DFT results

(100)-oriented FeNi surface in C2/m, top layer FeNi, then FeNi
functional: r²SCAN
outward relaxation of surface Fe atoms relative to the slab center: 0.02 angstrom
outward relaxation of surface Ni atoms relative to the slab center: -0.07 angstrom

(10-12)-oriented LaPd₂In surface in P6₃/mmc, top layer Pd, then LaPd
functional: r²SCAN
outward relaxation of surface Pd atoms relative to the slab center: -0.26 angstrom

(010)-oriented low clinoenstatite MgSiO₃ surface, top layer half a plane of O, then MgO
functional: r²SCAN
outward relaxation of surface O atoms relative to the slab center: 0.05 angstrom

(110)-oriented Cs₂PoI₆ surface in Fm-3m, top layer half a plane of I, then Cs₂PoI₂
functional: r²SCAN+rVV10
outward relaxation of surface I atoms relative to the slab center: -0.04 angstrom